formula & system & theory & remark & result \\
\hline
monolayer ZrS2 on Ag(111) & - & r2SCAN+rVV10 & - & unrelaxed interfacial cleavage energy 0.850 J/m²; interlayer spacing at the contact 2.499 Å; contact work function 4.454 eV; change in E_vac after adding the 2D layer 0.758 eV \\
P63/mcm Ti5Si3(10-10) grown on F-43m AlSb(110) & - & r2SCAN+rVV10 & - & closest atomic contact across the interface 2.47 Å; interface dipole barrier -0.89 eV \\
F-43m ZnS(110) on P-4m2 Ga2AsP(100) [zincblende (110)], lattice match 3 & - & hybrid DFT (HSE06) & this method missed its lab check & valence band offset of ZnS with respect to Ga2AsP -1.48 eV; conduction band offset of ZnS with respect to Ga2AsP 0.16 eV \\
Fm-3m ThP(100) grown on F-43m ScAuSn(100) & - & r2SCAN+rVV10 & - & closest atomic contact across the interface 2.47 Å; interface dipole barrier -1.25 eV \\
Pt3Si on an AlGaN2(000-1) substrate & - & DFT (r2SCAN) & - & specific interfacial energy 1.24 J/m² \\
SiO2/Si(001) interface with Ga substituted for Si, modeled with a dimer & 1.69×10¹⁴ per cm² & DFT (r2SCAN) & a nearly equal site gives another shift; energies inside the insulator are largely the cost of charging the slab; an idealized interface; this method failed its lab check & energy of an interstitial in SiO2 away from the interface, relative to the main interface site 1.85 eV \\
crystalline VWN2/a-Al2O3 stack, interfacial oxygen 7 nm⁻² & - & r2SCAN with HSE06 band edges & a learned potential made the glass; doubtful & p-SBH 2.404 eV \\
junction between AlAs and Al0.5Ga0.5As0.6875P0.3125, strained to GaAs (001) & - & HSE06+SOC & - & conduction band offset of Al0.5Ga0.5As0.6875P0.3125 with respect to AlAs 0.108 eV; valence band offset of AlAs with respect to Al0.5Ga0.5As0.6875P0.3125 -0.193 eV; calculated bandgap of AlAs 1.971 eV; calculated bandgap of Al0.5Ga0.5As0.6875P0.3125 1.886 eV \\
P4/nmm WO3(001) on R-3m B6O(01-12) & - & r2SCAN+rVV10 with HSE06 band edges & - & valence band offset of WO3 with respect to B6O -1.85 eV; conduction band offset of WO3 with respect to B6O -2.99 eV \\
F-43m InP(100) on F-43m CdSe(100), lattice match 4 & - & r2SCAN+rVV10 & this method missed its lab check & conduction band offset of InP with respect to CdSe 0.18 eV \\
P63/mmc MoS2(0001) on P63mc PbI2(0001) [4H polytype] & - & r2SCAN+rVV10 with HSE06 band edges & - & valence band offset of MoS2 with respect to PbI2 1.02 eV \\
Hf5Si3 on Si(110), with segregated Li & - & DFT (r2SCAN) & - & specific interfacial energy 0.76 J/m² \\